Compound & Symmetry & System & Functional & Remark & Result \\
\hline
Fe2YLaCGe2 & #8 & - & GGA-PBEsol & - & density of electronic states g(E) within roughly 0.2 eV on either side of the Fermi level 0.533 states/eV per atom; Hill shear modulus 63.59 GPa; aggregate Young's modulus Y (VRH) 160.3 GPa; ν (Hill average) 0.261; longitudinal sound velocity v_l (polycrystalline) 5.267 km/s; v_t (polycrystal) 2.996 km/s \\
In5NP4 & #82 & arsenic atom occupying a phosphorus lattice site (AsP), 1 in 16 & GGA-PBEsol & - & calculated ε(lowest unoccupied) − ε(highest occupied) 0.107 eV \\
Ta3WRu2 & Imma & (001) surface, 20.1 Å film & HSE & - & calculated E_gap 0.00 eV \\
ordered ZrSe0.5Te1.5 & - & sheet & r²SCAN & - & ionization potential (IP) 5.02 eV \\
CdSnCl6 & R-3 & (10-10) surface, 9.0 Å film & HSE & - & surface energy per unit area 0.08 J/m2 \\
HfSi2 & C2/c & Nb substituting for Hf, 1 in 10 & GGA-PBEsol & - & density of electronic states g(E) within roughly 0.4 eV on either side of the Fermi level 0.296 states/eV per atom \\
VZr2Te6 & #12 & - & rVV10 & - & total magnetic moment per atom 0.18 μB per atom \\
Ga4In4SiP5Sb2 & #156 & far pair & r²SCAN & - & unit-cell edge length a 8.136 Å; cell length c 13.97 Å; closest separation of the Si atom pair 5.588 Å \\
CoRu5 & #164 & silver atom occupying a ruthenium lattice site (AgRu) (site 5 of 5), 10% Ag & PBEsol+DMFT & - & largest persistent d-electron local moment in the paramagnet 0.609 μB; largest instantaneous d-electron local moment 1.614 μB \\
Al3Ni2Y & #191 & gallium atom occupying an aluminum lattice site (GaAl) (site 1 of 2), 1 in 18 & GGA-PBEsol & - & density of electronic states g(E) within roughly 0.4 eV on either side of the Fermi level 0.462 states/eV per atom \\
G-phase Al12Mn & - & tantalum atom occupying a manganese lattice site (TaMn), 1 in 4 & WC & - & density of electronic states g(E) within roughly 0.4 eV on either side of the Fermi level 0.339 states/eV per atom \\
HfTa2AlC2 & P63/mmc & - & LDA & doubtful: it includes the strain energy of another functional's geometry & formation enthalpy -0.76 eV atom⁻¹ \\
Sc2PBi & #166 & lanthanum atom occupying a scandium lattice site (LaSc), 1 in 14 & r²SCAN & - & density of electronic states g(E) within roughly 0.4 eV on either side of the Fermi level 0.347 states/eV per atom \\
AlFeMnMo & #216 & - & GGA-PBEsol & - & density of electronic states g(E) within roughly 0.4 eV on either side of the Fermi level 0.624 states/eV per atom \\
SnCdAg2Se4 & #6 & zinc atom occupying a cadmium lattice site (ZnCd), 1 in 4 & HSE & doubtful: it includes the strain energy of another functional's geometry & substitutional energy -0.32 eV \\
GaHg2CsTe4 & #23 & (001) facet, 18.9 Å film & GGA-PBEsol & - & surface energy per unit area 0.12 J/m2 \\
Pt2Al & - & (100) film, about 11 Å thick & r²SCAN & - & work function Φ 4.67 eV \\
HfZr2MoC4 & R3m & (11-20) surface, 8.1 Å film & BLYP & - & work function Φ 2.83 eV \\
Sr2Pd4GeAs3 & P-4m2 & neutral Sr vacancy, 30-atom cell, from the pure elements & r²SCAN & - & ΔE_f 3.98 eV \\
AlGaAgNaO4 & #82 & - & LDA & - & m_e* 0.33 m₀ \\
Mo2CrCN2 & #187 & selenium atom occupying a nitrogen lattice site (SeN), 1 in 8 & optB88-vdW & doubtful: it includes the strain energy of another functional's geometry & substitutional energy 3.38 eV \\
Au4Pd2Ti & #12 & molybdenum atom occupying a titanium lattice site (MoTi), 1 in 4 & HSE & - & density of electronic states g(E) within roughly 0.4 eV on either side of the Fermi level 0.331 states/eV per atom \\
C15 V2Ta & - & silver atom occupying a vanadium lattice site (Ag(V)), 1 in 16 & r²SCAN & - & unit-cell edge length a 7.127 Å; average bond length at the dopant site (6 nearest neighbors) 2.592 Å; ΔV/V (per-atom volumes) 1.032 % \\
Y2C3N6 & #12 & - & GGA-PBEsol & - & Hill shear modulus 45.71 GPa; aggregate Young's modulus Y (VRH) 120.3 GPa; ν (Hill average) 0.316; longitudinal sound velocity v_l (polycrystalline) 6.865 km/s; v_t (polycrystal) 3.560 km/s; θ_D from the mean sound velocity 511.6 K \\
CdNiF6 & #148 & silver atom occupying a cadmium lattice site (AgCd), 1 in 4 & r²SCAN & - & unit-cell edge length a 4.942 Å; cell length c 13.82 Å; average bond length at the dopant site (6 nearest neighbors) 2.156 Å; ΔV/V (per-atom volumes) -0.128 % \\
beta-tantalum heminitride & - & (11-20) facet, 10.5 Å film & HSE & - & work function Φ 3.90 eV \\
MnVP2O8F2 & P-1 & neutral O interstitial, 28-atom cell & HSE & - & max. displacement of host atoms 0.501 Å \\
dicobalt carbide (Co2C) & #58 & - & r²SCAN & - & density of electronic states g(E) within roughly 0.4 eV on either side of the Fermi level 1.000 states/eV per atom \\
K2TeI2Br2 & #69 & - & r²SCAN & - & B_0 11 GPa \\
Pd2Sc3Mg & #123 & - & r²SCAN+D3(BJ)-ATM & - & formation enthalpy -0.63 eV atom⁻¹ \\
In7P6As & #160 & germanium atom occupying an indium lattice site (GeIn) (site 2 of 7), 1 in 21 & r²SCAN & - & unit-cell edge length a 4.195 Å; cell length c 71.72 Å; average bond length at the dopant site (4 nearest neighbors) 2.441 Å; ΔV/V (per-atom volumes) -0.350 % \\
Pb4SSeTe2 & C2/m & (010) surface, 8.8 Å film & LDA & - & conduction band minimum below the vacuum level 3.74 eV \\